DFT results

HfNiSi2 [Pmn21], +2.25% biaxial strain in the (001) plane by PBEsol → longest distance from Ni to its first shell of neighbours 2.561 Å, strain normal to the (001) plane -1.695 %
Ni3Ag3Sn2 [Pmm2] by PBE → longest distance from Ni to its first shell of neighbours 3.234 Å
SrZrNi$_{4}$P$_{4}$ [C2/m, #12], at 9 GPa by PBEsol → longest distance from Ni to its first shell of neighbours 2.298 Å, change in volume -4.958 %
NiAl4 [C2/m], at 15 GPa by LDA → longest distance from Ni to its first shell of neighbours 2.675 Å, change in volume -11.20 %
Ni$_{4}$GeSi$_{3}$ [Pm, #6], +3% biaxial strain parallel to (001) by PBE → longest distance from Ni to its first shell of neighbours 2.910 Å, strain normal to the (001) plane -2.926 %
monoclinic NiWO$_{4}$, +0.75% biaxial strain parallel to (001) by r²SCAN → longest distance from Ni to its first shell of neighbours 2.082 Å, strain normal to the (001) plane -0.555 %
MnFe$_{2}$Ni$_{9}$ [Cmmm, #65], -1.5% biaxial strain parallel to (100) by PBEsol → longest distance from Ni to its first shell of neighbours 2.527 Å, strain normal to the (100) plane 1.161 %
CoNi$_{3}$Si$_{8}$ [Pmmm, #47], +3.6% [001] uniaxial strain by PBEsol → longest distance from Ni to its first shell of neighbours 2.371 Å, mean transverse strain -1.013 %